compound	symmetry	system	measured	theory	remark	result
(010)-oriented NiCoFe surface	Imm2, No. 44	t_film = 8.8 Å	-	MACE-MPA-0 (machine-learned potential)	-	specific surface energy 2.48 J/m²
Ni₂CuO₄	Fd3̄m, No. 227	neutral Ni vacancy, 28-atom supercell	-	PBEsol	doubtful	electron spin polarization in an energy window around EF -7.13 %; total magnetic moment per cell 0.589 μB
(0001)-oriented 4H-silver surface	-	t_film = 7.1 Å	Ag (Fm-3m): mean surface energy = 1.14 J/m²	CHGNet 0.3.0 (machine-learned potential)	-	specific surface energy 0.48 J/m²
Cu	Fm-3m	neutral Cu vacancy, 27-atom cell, from the pure elements	Cu (Fm-3m): vacancy formation energy = 1.3 eV (monovacancy formation enthalpy, quenching)	PBEsol	-	formation energy E_f 1.15 eV